Computed values

Task: estimate the MACE-MPA-0 (machine-learned potential) result for Al4 Co8 Sc1 Zr3 (Pm-3m, no. 221).
Answer: bulk modulus 159 GPa

Task: estimate the PBEsol+D3(BJ) result for an In atom occupying a Mg lattice site (In_{Mg}) in antifluorite magnesium silicide (1 in 16) (remark: doubtful: it includes the strain energy of another functional's geometry).
Answer: substitution energy 0.6 eV

Task: estimate the DFT-LDA result for Bi3 S1 Sc1 Se4 Te1 (Cm, no. 8) (remark: doubtful: it includes the strain energy of another functional's geometry).
Answer: formation energy -0.6 eV/atom

Q: What does r²SCAN+D4 give for a neutral vacant S site (Va_{S}) (site 2 of 4) in Hg1 S4 Se1 Zn4 (Cm, no. 8) (30-atom cell, from the pure elements)?
A: The formation energy is 1.1 eV.

Q: What does DFT (PBEsol) give for Au1 Pb3 (I-42m, no. 121)?
A: The density of states within about 0.4 eV of the Fermi level is 0.472 states/eV per atom.

Q: What does r2SCAN meta-GGA give for a Mg atom occupying an Al lattice site (Mg_{Al}) in Al1 N1 Ti2 (P6_3/mmc, no. 194) (1 in 8)?
A: The lattice constant a is 2.987 Å, the lattice constant c is 13.69 Å, the mean distance from the doped site to its 12 nearest neighbours is 2.936 Å and the change in volume per atom is 1.228 %.

Task: estimate the r2SCAN meta-GGA result for the neutral B interstitial (B_{i}) in Mo3 Nb2 (R-3m, no. 166) (35-atom cell).
Answer: density of states within about 0.4 eV of the Fermi level 0.534 states/eV per atom

Q: What does DFT (PBEsol) give for Co2Zr3Si4 (C2/m)?
A: The formation energy is -0.9 eV/atom.

Task: estimate the DFT-LDA result for the (010) dimanganese boride surface (Fddd, no. 70) (5.3 Å film) (remark: doubtful: it includes the strain energy of another functional's geometry).
Answer: surface energy 4.7 J/m2

Q: What does r2SCAN meta-GGA give for the (10-10) Ni3 Sc2 Si1 surface (P6_3/mmc, no. 194) (12.8 Å film)?
A: The work function is 3.7 eV.

Task: estimate the DFT (PBEsol) result for H2 Hf1 Se2 (C2/m, no. 12) (remark: doubtful: it relaxed to a cell whose proportions differ from the given one's by over 8%).
Answer: lowest optical phonon at the zone centre (negative if imaginary) 48.81 cm⁻¹

Q: What does HISS give for the (010) surface of GdTaO4 (P2/c) (10.9 Å film) (remark: doubtful: the k-points may have missed a band edge, or a crossing of bands)?
A: The theoretical band gap is 6.5 eV.

Task: estimate the PET-OMat-S (machine-learned potential) result for the (11-20) Cd3 Mg1 S1 Te3 surface (R3m, no. 160) (8.9 Å film).
Answer: surface energy 0.2 J/m2

Q: What does HSE06 hybrid DFT give for a Si atom occupying a Pt lattice site (Si_{Pt}) (site 3 of 3) in Al1 Pt3 (P4/mbm, no. 127) (1 in 24)?
A: The density of states within about 0.4 eV of the Fermi level is 0.308 states/eV per atom.

Task: estimate the r2SCAN meta-GGA result for the (010) scandium(III) sulfide surface (Fddd, no. 70) (5.1 Å film).
Answer: electron affinity 3.9 eV

Q: What does HSE06 hybrid DFT give for the (100) Ba5 O4 surface (I4/m, no. 87) (8.7 Å film)?
A: The work function is 2.0 eV.